Simulation summary

monoclinic Pd7In3 (C2/m), Pd_In^0 defect (next to 12 Pd), 30-atom cell | DFT-PBEsol (remark: doubtful: it relaxed to a cell whose proportions differ from the given one's by over 8%) | density of states within about 0.4 eV of the Fermi level 0.519 states/eV per atom